DFT results

dimorphite (tetraarsenic trisulfide) (Pnma, no. 62), (010) surface by r²SCAN+rVV10 -> ionization energy 6.03 eV
Sc2SO6 (P212121) by DD-RSH-CAM -> calculated bandgap energy 6.75 eV